Tl2ZnSnS4 [#121] | r2SCAN+rVV10 | magnetization M: 0.0 μB per atom
Cu2In2SiS6 [C2], temperature: 600, bands: hse06, carriers: holes, doping: 19 | AMSET without the carriers' screening of phonons (r2SCAN's bands fitted to HSE06's, with spin-orbit coupling) | p-type Seebeck coefficient S (10¹⁹ cm⁻³, 600 K, AMSET): 511 μV/K | p-type PF_max (AMSET, 600 K): 9.1 μW/(cm K²) | peak thermoelectric power factor (PF) for holes along the most favorable axis calculated with AMSET at 600 K: 12.6 μW/(cm K²) | AMSET p-type PF_best/PF_worst at 600 K and the optimal doping for the best axis: 2.5 | ZT_max (p-type, T = 600 K, κph assumed): 0.42
RuO3 [#182] | Meep, on r2SCAN | wire-grid extinction ratio (ER) at λ = 365 nm: 18.1 dB | wire grid polarizer transmission (365 nm): 64 %
half-Heusler VCoSb | DFT-r2SCAN | intermediate-to-maximum principal plasma frequency ratio: 1 | solar absorptance of a flat surface: 53 % | T_vis (daylight, 200 nm thick film): 0.00 % | LSPR quality factor −ε′/ε″ (λ = 555 nm): 0.00 | R(555 nm): 47 % | reflectance contrast between polarisations at 555 nm: 0 points
NbO [#221] | DFT-r2SCAN | intermediate-to-maximum principal plasma frequency ratio: 1 | solar absorptance of a flat surface: 42 % | T_vis (daylight, 10 nm thick film): 22 % | LSPR quality factor −ε′/ε″ (λ = 633 nm): 0.05 | R(633 nm): 55 % | reflectance contrast between polarisations at 633 nm: 0 points
Fe2CoSn3 [#65], (0 4 1) surface plane | DFT-r2SCAN | workfunction: 4.3 eV
ilmenite-type CaSnO3 | Boltzmann equation in the hybrid HSE06 | proportion of lattice thermal conductivity due to interband phonon tunnelling at 300 K (Boltzmann transport, HSE06): 2.40 % | κph anisotropy ratio (max/min, 300 K, HSE06-BTE): 1.46 | LTC in the most thermally resistive direction at 300 K from the phonon Boltzmann equation at the HSE06 level: 9.13 W/m·K | mean frequency-normalised phonon linewidth at 300 K from HSE06 Boltzmann transport: 1.49 % | directionally averaged HSE06 κL at 300 K: 11.9 W/m·K; vs lab value: CaSnO3 (Pnma): thermal conductivity 0.0327 W/(cm K) (318.7 K, specimen density 5.08 g/cm3, 0.57% water absorption)
Er3Al5O12 [Ia-3d] | r2SCANh (remark: 4f moments left out) | magnetization M: 0.0 μB per atom